We ran r2SCAN+rVV10 on ZrN2O5 (P-1) and found that its formation energy per atom is -1.50 eV/atom.
When MnZnSe2 (Pmn21) is calculated with r2SCAN+rVV10, the formation energy per atom is -0.86 eV/atom.
We ran r2SCAN+rVV10 on Cs2Mn4BeP4 (P-4m2) and found that its formation energy per atom is -0.52 eV/atom.
We ran r2SCAN on EuTiCr3As5 (P63mc) and found that its formation energy per atom is -0.72 eV/atom.
We ran r2SCAN on Co3C2 (Immm) and found that its formation energy per atom is 0.42 eV/atom.
When MoInO (P-3) is calculated with r2SCAN, the formation energy per atom is -1.01 eV/atom.
We ran r2SCAN on ZrZnN (P4/nmm) and found that its formation energy per atom is -1.26 eV/atom.
We ran PBEsol on VTi3N4 (Pm-3m) and found that its formation energy per atom is -1.73 eV/atom.
We ran r2SCAN+U+rVV10 on CrInBr7 (P-1) and found that its formation energy per atom is -0.81 eV/atom.
We ran r2SCAN+rVV10 on YScTe3 (Cmcm) and found that its formation energy per atom is -1.54 eV/atom.
We ran vdW-DF3-opt2 on Pd3Sb2S6 (R-3m) (spin polarisation off) and found that its formation energy per atom is -0.24 eV/atom.
We ran r2SCAN on Lu2B4O9 (P-1) and found that its formation energy per atom is -3.04 eV/atom.
We ran r2SCAN+rVV10 on Ga3P4 (C2) and found that its formation energy per atom is -0.38 eV/atom.
We ran r2SCAN on ScAg3O3 (P63/mmc) and found that its formation energy per atom is -1.28 eV/atom.
When B4C (R-3m) is measured, the formation enthalpy is -17.1 kcal/mol (298 K). When B4C (Cm) is calculated with r2SCAN, the formation energy per atom is -0.13 eV/atom.
We ran r2SCAN+rVV10 on In5Sb6 (P-3m1) and found that its formation energy per atom is -0.06 eV/atom.
When Mn2GeTaSe6 (P-1) is calculated with r2SCAN+rVV10, the formation energy per atom is -0.68 eV/atom.
We ran r2SCAN on WRb4S5 (P21/m) and found that its formation energy per atom is -1.15 eV/atom.
When TmB12C2 (Immm) is calculated with r2SCAN, the formation energy per atom is -0.16 eV/atom.
When IrLi4O4 (I4/m) is calculated with r2SCANh, the formation energy per atom is -1.69 eV/atom.
We ran r2SCAN on MoLaSr (I4/mmm) and found that its formation energy per atom is 0.35 eV/atom.
We ran r2SCAN+rVV10 on Be3SbP4 (P21/m) and found that its formation energy per atom is -0.28 eV/atom.
We ran r2SCAN+U on Y2CoS2O14Te2 (P-1) and found that its formation energy per atom is -2.14 eV/atom.
When NiLa2SrTe5 (P21/m) is calculated with r2SCAN, the formation energy per atom is -1.42 eV/atom.